First-principles data

Calculations on the (100) face of YScInN₃ [C2/m, no. 12] (9.8-Å-thick slab) with DFT-r2SCAN yield an electron affinity of 2.2 eV. With DFT-r2SCAN, we obtain for Y₂CdP₂Br₂ [R3m, no. 160] a lattice constant a of 8.246 Å and a lattice constant c of 20.99 Å. Calculations on the (11-20) face of LiCuClBr [P3m1, no. 156] (15.5-Å-thick slab) with DFT-PBEsol yield a surface energy of 0.0 J/m². Calculations on an In atom occupying an Al lattice site (next to 9 Al and 5 Ru) in Ru₂Al₃ [I4/mmm, no. 139] (1 of 27 replaced) with DFT-r2SCAN yield a density of states within about 0.4 eV of the Fermi level of 0.287 states/eV per atom. Calculations on HfMoAs4 [Cm] with DFT-PBE (remark: doubtful: it includes the strain energy of another functional's geometry) yield a formation energy of -0.5 eV per atom. Calculations on the (110) surface of B2 CoAl [Pm-3m] (16.2 Å film) with PET-OMat-S (machine-learned potential) yield a surface energy of 2.1 J/m². Calculations on a P atom occupying an O lattice site (site 3 of 3) in TiV₃O₈ [Cmmm, no. 65] (1 of 16 replaced) with DFT-r2SCAN yield a density of states within about 0.4 eV of the Fermi level of 0.201 states/eV per atom, a spin polarisation near the Fermi level of 88.04 %, a net spin moment of the cell of 5 μB and a largest spin moment on one atom of 1.049 μB. Calculations on a two-dimensional structure of BiScSTe₂ [R3m, no. 160] (1L) with r2SCAN+rVV10 (remark: doubtful) yield an electron affinity of 5.0 eV. With HSE06@PBE, we obtain for ordered Ga₀.₆Al₀.₄As [Imm2, no. 44] a computed band gap of 1.4 eV. Experimentally, Ga0.6Al0.4As (alloy, F-43m) has a band gap of 1.92 eV (film, 296 K, band-edge photoluminescence peak energy, composition by AES). Calculations on a two-dimensional structure of ZrTaSnSe₂S₄ with DFT (LDA) yield a work function of 5.8 eV. Calculations on a two-dimensional structure of ordered GeS₀.₅Se₀.₅ [P2₁/m, no. 11] (3 layers thick) with WC yield a hole mass (harmonic mean over directions) of 0.757 m_e. With PBE+D3(BJ), we obtain for CuSnO₂ [P4mm, no. 99] a volume of 15 Å³ per atom. Calculations on Sb₂Se₃ [Pnma, no. 62] with DFT-r2SCAN (remark: doubtful: it includes the strain energy of another functional's geometry) yield a formation energy of -0.3 eV per atom. In the lab, Sb2Se3 (Pnma) shows a formation enthalpy of -30.5 kcal/mol, or -0.265 eV/atom (298 K, high-temperature calorimetry). With DFT-PBE, we obtain for the (11-20) face of CuCrS₂ [R3m, no. 160] (3.5-Å-thick slab) a work function of 4.7 eV. Calculations on cubic perovskite SrNbO3 [Pm-3m] with optB86b-vdW yield a density of states within about 0.4 eV of the Fermi level of 0.248 states/eV per atom. Calculations on the (110) face of cubic GaSb (4.4-Å-thick slab) with PBE+D3 yield an electron affinity of 3.9 eV. Measurements on it find an electron affinity of 4.06 eV (single crystal, (110) face, photoelectric threshold minus gap). Calculations on Cs₃BiSbBr₉ [P3m1, no. 156] with DFT-HSE06 yield a computed band gap of 3.0 eV. With DFT-PBEsol, we obtain for the (11-20) face of SrInAl₂Sb [P3m1, no. 156] (4.5-Å-thick slab) an ionization energy of 4.0 eV. Calculations on the (11-20) face of SnSi₄C₃Ge₂ [R3m, no. 160] (3.5-Å-thick slab) with WC yield an ionization energy of 4.6 eV. With DFT-PBE, we obtain for the (001) surface of CaF2 [Pnma] (10.4 Å film) an electron affinity of 1.0 eV. With DFT-PBEsol, we obtain for the (10-10) face of CrPtTe₄ [P-3m1, no. 164] (6.9-Å-thick slab) a density of states within about 0.2 eV of the Fermi level of 0.546 states/eV per atom, a spin polarisation near the Fermi level of 5.87 % and a largest spin moment on one atom of 2.689 μB. With DFT-r2SCAN, we obtain for AlIn₂GaP₃As [P1, no. 1] a volume of 24 Å³ per atom. With DFT-PBE, we obtain for a neutral Fe monovacancy in Fe₃Ge [Pm-3m, no. 221] (supercell of 32 atoms) a mean outward shift of the defect site's first shell of neighbours of -0.033 Å and a largest shift of a host atom of 0.058 Å. With MEAM (force field), we obtain for L10 CuNi [P4/mmm] a shear modulus (Hill average) of 71.41 GPa, a Young's modulus (Hill average) of 187.3 GPa, an energy of mixing from Ni and Cu in the Fm-3m structure of 40.29 meV/atom, a Poisson's ratio (Hill average) of 0.311, a longitudinal speed of sound in a polycrystal of 5.400 km/s and a transverse speed of sound in a polycrystal of 2.826 km/s. Measurements on Cu0.5Ni0.5 (alloy, Fm-3m) find a Young's modulus of 200 GPa (film, homogeneous annealed foil, (111) texture, in-plane, microtensile test). With HSE06@PBE, we obtain for the (11-20) face of ordered ZnS₀.₅Se₀.₅ [R3m, no. 160] (5.8-Å-thick slab) a computed band gap of 3.1 eV. With DFT-PBEsol, we obtain for a neutral Si vacancy (site 3 of 3) in GeSi3C3Sn [R3m] (32-atom cell) a density of states within about 0.4 eV of the Fermi level of 0.140 states/eV per atom. With DFT-HSE06, we obtain for the (11-20) face of AlBN₂ [P3m1, no. 156] (4.3-Å-thick slab) an ionization energy of 5.7 eV. Calculations on the (11-20) face of ordered Hf₀.₅Zr₀.₅N [P-6m2, no. 187] (9.4-Å-thick slab) with DFT-PBEsol yield a surface energy of 2.8 J/m². Calculations on a (110)-oriented film of HfRu (≈9-Å-thick layer) with DFT-PBEsol yield a density of states within about 0.2 eV of the Fermi level of 0.585 states/eV per atom. Calculations on the (11-20) face of ordered AlP₀.₄As₀.₆ [R3m, no. 160] (8.0-Å-thick slab) with HSE03 yield an ionization energy of 5.9 eV. Calculations on Y2HfGeO7 [Cm] with DFT-PBEsol yield a formation energy of -3.2 eV per atom. With DFT-r2SCAN, we obtain for a neutral Mo monovacancy in ordered W₀.₅Mo₀.₅O₃ [P4/n, no. 85] (supercell of 32 atoms) (remark: doubtful) a largest spin moment on one atom of 1.430 μB.